Calculated properties

Calculations on the (111) face of D03 Cu$_3$Sn (half a plane of Sn termination above Cu) with r2SCAN yield an E$_{vac}$ − E$_F$ of 4.66 eV.
With r2SCAN, we obtain for a (001)-oriented URh2Ge2 surface [No. 139] (outermost layer U, subsurface Ge) an E$_{vac}$ − E$_F$ of 2.44 eV.
With r2SCAN, we obtain for the (001) surface of SrIr2As2 [I4/mmm] (ending in Sr over As) an E$_{vac}$ − E$_F$ of 3.00 eV.
Calculations on the (0001) surface of Zr3Cu4Si2 [P-62m] (ending in Cu3Si2 over Zr3Cu) with r2SCAN yield an E$_{vac}$ − E$_F$ of 4.90 eV.